At the DFT (r2SCAN) level, Sᵢ migration in MoSi₂ (I4/mmm) (at the highest saddle for in-plane diffusion in (001), S coordinated by 2 Si and 3 Mo, host Si displaced off lattice sites) shows a net Bader charge of sulfur of -1.54 e and a QTAIM atomic basin volume of S of 15.0 Å³.

According to r2SCAN+rVV10, an isolated Ag adatom on Al(111) under 3% biaxial tensile strain has an energy change on exchange with a surface atom of 0.176 eV.

According to DFT (r2SCAN), a Ga atom (bonded to 4 O; 2.63 Å from the defect) at interstitial H (charge -1; as H on metal; nearest metals Ga at 1.5 Å, Ga at 2.2 Å, Ga at 2.6 Å, Ga at 3.2 Å and Ga at 3.3 Å) in amorphous InGaO_x (In/Ga = 1/5) (remark: such values missed their lab check; a learned potential made the glass; usually not the lowest form at this charge) has a ⁷¹Ga quadrupolar coupling constant C_Q of 27.8 MHz and a η_Q of 0.84.

At the PBEsol ΔSCF on r2SCAN+rVV10 geometries level, a C atom (bonded to O and 3 C) of intact adsorbed tBuOH on bare Rh(111) (coverage 1.01 per nm²) (remark: its lab check passed, but had no case like this) shows a binding energy of the C 1s photoemission line (zero at the Fermi level, calibrated using one measured line) of 286.62 eV.

According to r2SCAN+rVV10, a surface Hf atom (bonded to 6 O, and to N of the adsorbate; 1.0 Å below the adsorbate-free surface's top heavy atom) beside reacted HfCp(NMe2)3 (turned into C11H24HfN3 (with H from the slab, on Hf and O)) on hydroxylated monoclinic HfO₂ (001) facet with 7.6 μ-OH groups per nm² (adsorbed at an areal density of 0.95/nm²) (remark: other products may be lower) has a shortest Hf–O bond length of 2.07 angstrom, a longest Hf–O bond length of 2.23 angstrom and a Hf–N(ads) bond length of 2.48 angstrom.

At the r2SCAN-D4/SMD//B3LYP-D4 level, Ge–Si oxidation by ClO⁻(aq) in SiGe modeled as the GeH(SiH₃)₂-SiH₃ cluster (stepwise oxidative pathway, 1 M etchant, 3 added explicit waters) (remark: this method missed its lab check; the change with temperature is unreliable; only the oxidant's O transfer was searched, and its Cl transfer may be much faster; ωB97M-V's barriers for Ge and SiGe are far above those from measured etch rates) shows a log10 of the per-bond transition state theory rate in s⁻¹ at 80 °C in 1 M etchant of 5.4.

At the RPBE + harmonic transition-state theory on rescaled r2SCAN geometries and vibrations level, Fᵢ migration in ZrC (Fm3̄m) (resting configuration: F substitutes for C and expels it, in F₂ gas at 1 bar, ideal dilute solution without compound formation) (remark: not checked against measurements; reaching this path from the most stable site may cost more; beyond the dilute limit, so only a formal value) shows a log₁₀[Φ/(atoms m⁻¹ s⁻¹)] at 100 °C of -21.3, a log₁₀[Φ/(atoms m⁻¹ s⁻¹)] at 400 °C of -3.7 and a log₁₀[Φ/(atoms m⁻¹ s⁻¹)] at 800 °C of 4.5.

According to r2SCAN with HSE06 band edges, rhenium at the indium position in ordered In₀.₂₅Al₀.₇₅As (P4̄3m) (ordered alloy, elemental reference states for all atomic chemical potentials) (remark: not checked against measurements) has a defect formation energy at mid-gap of 3.49 eV and a favored charge state for the Fermi level at the gap center of 0.00 e.

At the r2SCAN on r2SCAN+rVV10 geometries level, one Ar atom in amorphous GeSe (remark: not checked against measurements; a learned potential made the glass) shows a ΔE_sol (free gas → lowest-energy site, negative if exothermic, median over 5 cells) of 0.41 eV.

According to r2SCAN+rVV10, Hf₀.₅Zr₀.₅O₂ + 6.25 at.% Y + 6.25 at.% Ta (cation basis), orthorhombic Pbca, antipolar (in-plane lattice fixed to the polar phase's (001) plane at -2% biaxial strain, most stable orientation of this phase, one Hf₁₄Zr₁₄Y₂Ta₂O₆₄ special quasirandom structure) has a mean Bader net atomic charge on yttrium of 2.25 e, a mean Bader net atomic charge on hafnium of 2.73 e, a mean Bader net atomic charge on zirconium of 2.69 e, a mean Bader net atomic charge on tantalum of 3.04 e and a mean Bader net atomic charge on oxygen of -1.35 e.

At the HISS level, nitrogen on the oxygen site near the interface of a-HfO₂ on a-InGaZn₄O₇ (6.5 Å into the amorphous InGaZn4O7 from interface 2, at a site bonded to 1 Ga + 1 In + 2 Zn, Fermi level at the VBM of amorphous InGaZn4O7, against N2 molecules and O2 molecules) (remark: one site in one model; not checked against measurements) shows a formation energy of the defect with charge q = 0 of 4.86 eV and a formation energy of the defect with charge q = -1 of 6.93 eV.

At the HSE06-D3(BJ)//r2SCAN+rVV10 level, the etch step (*Si)2(*SiH)SiBr + Br2(g) → (*Si)(*SiH)SiBr2 + *SiBr (Br2 breaking the Si-Si back bond) on Si(100)-(2×1):H with one H per dimer atom (1.18 nm² slab model) (remark: its k-points omit Γ, so the gap may be too wide) shows a theoretical E_g of the thin slab before reaction, surface states included of 2.10 eV, a slab valence band maximum (VBM) including surface states, relative to vacuum, before reaction of -5.72 eV, a lowest unoccupied level of the slab relative to the vacuum level before reaction of -3.61 eV, a theoretical E_LUMO − E_HOMO of the reacted thin slab (surface states counted, any gas product removed) of 2.16 eV, a vacuum-referenced energy of the slab's highest occupied state after reaction and desorption of any volatile product of -5.89 eV and an E_LUMO of the reacted slab (E_vac = 0, any gas product removed) of -3.72 eV.